We ran r2SCAN meta-GGA on aluminum in place of an titanium atom in amorphous Ti42C17N41 (site average) (remark: not checked against measurements; a learned potential made the glass; sites were chosen for an easy hop of the host's atom) and found that its binding energy to a neighbouring Ti vacancy (positive if they attract) is 0.07 eV, its barrier to hop into a neighbouring Ti vacancy is 0.96 eV and its activation energy of the vacancy hop relative to Ti's own (barrier difference less binding) is -0.72 eV.

When germanium in place of an titanium atom in amorphous TiN (site average) is calculated with r2SCAN meta-GGA (remark: not checked against measurements; a learned potential made the glass; some hops differ from the host atom's; some hops don't start from their lowest state; sites were chosen for an easy hop of the host's atom), the binding energy to a neighbouring Ti vacancy (positive if they attract) is 0.17 eV and the activation energy of the vacancy hop relative to Ti's own (barrier difference less binding) is -0.67 eV.

We ran r2SCAN meta-GGA on ruthenium in place of an titanium atom in amorphous Ti47N33O20 (site average) (remark: not checked against measurements; a learned potential made the glass; sites were chosen for an easy hop of the host's atom) and found that its binding energy to a neighbouring Ti vacancy (positive if they attract) is -0.37 eV, its barrier to hop into a neighbouring Ti vacancy is 1.06 eV and its activation energy of the vacancy hop relative to Ti's own (barrier difference less binding) is 0.51 eV.

We ran RPBE on r²SCAN geometries on Mo on Ti's site in amorphous TiSi (mean over sites) (remark: not checked against measurements; a learned potential made the glass; sites were chosen for an easy hop of the host's atom) and found that its binding energy to a neighbouring Ti vacancy (positive if they attract) is -0.07 eV, its barrier to hop into a neighbouring Ti vacancy is 1.05 eV and its activation energy of the vacancy hop relative to Ti's own (barrier difference less binding) is 0.36 eV.

When rhodium in place of an titanium atom in amorphous Ti42Si8N50 (site average) is calculated with PBEsol on r²SCAN geometries (remark: not checked against measurements; a learned potential made the glass; some hops don't start from their lowest state; some hops differ from the host atom's; sites were chosen for an easy hop of the host's atom), the binding energy to a neighbouring Ti vacancy (positive if they attract) is -0.16 eV.

We ran PBEsol on r²SCAN geometries on phosphorus in place of an titanium atom in amorphous TiN (site average) (remark: not checked against measurements; a learned potential made the glass; some hops differ from the host atom's; only 2 sites gave a value; sites were chosen for an easy hop of the host's atom) and found that its binding energy to a neighbouring Ti vacancy (positive if they attract) is 0.56 eV and its activation energy of the vacancy hop relative to Ti's own (barrier difference less binding) is -0.45 eV.

We ran r2SCAN meta-GGA on copper in place of an titanium atom in amorphous Ru50Ti50 (site average) (remark: not checked against measurements; a learned potential made the glass; only 1 site gave a value; sites were chosen for an easy hop of the host's atom) and found that its binding energy to a neighbouring Ti vacancy (positive if they attract) is 0.10 eV and its barrier to hop into a neighbouring Ti vacancy is 0.99 eV.

When boron in place of an titanium atom in amorphous TiN (site average) is calculated with RPBE on r²SCAN geometries (remark: not checked against measurements; a learned potential made the glass; some hops differ from the host atom's; sites were chosen for an easy hop of the host's atom), the binding energy to a neighbouring Ti vacancy (positive if they attract) is 0.53 eV and the activation energy of the vacancy hop relative to Ti's own (barrier difference less binding) is -0.25 eV.

When magnesium in place of an titanium atom in amorphous Ti42C17N41 (site average) is calculated with r2SCAN meta-GGA (remark: not checked against measurements; a learned potential made the glass; some hops differ from the host atom's; sites were chosen for an easy hop of the host's atom), the binding energy to a neighbouring Ti vacancy (positive if they attract) is 0.18 eV and the activation energy of the vacancy hop relative to Ti's own (barrier difference less binding) is -1.10 eV.

When magnesium in place of an titanium atom in amorphous TiN (site average) is calculated with PBEsol on r²SCAN geometries (remark: not checked against measurements; a learned potential made the glass; sites were chosen for an easy hop of the host's atom), the binding energy to a neighbouring Ti vacancy (positive if they attract) is 0.09 eV, the barrier to hop into a neighbouring Ti vacancy is 0.58 eV and the activation energy of the vacancy hop relative to Ti's own (barrier difference less binding) is -0.90 eV.